Simulation summary

α-cristobalite SiO₂(101) surface with 4.9 single silanol groups/nm², reaction O-SiHCl(OH)* + H2O → O-SiH(OH)2* + HCl (co-reactant's ligand exchange; following O-H* + SiHCl3 → O-SiHCl2* + HCl and then O-SiHCl2* + H2O → O-SiHCl(OH)* + HCl; the grafted Si is bonded to one O of the surface), slab area 1.63 nm² per cell by transition-state theory on rev-vdW-DF2//r²SCAN+rVV10 (remark: r2SCAN+rVV10 missed its lab check on barriers; a higher saddle may lie on the way) => log10 of the first-order rate constant in s⁻¹ for barrier crossing from the adsorbed state at 300 °C 2.6, log10 of the first-order rate constant in s⁻¹ for barrier crossing from the adsorbed state at 400 °C 3.9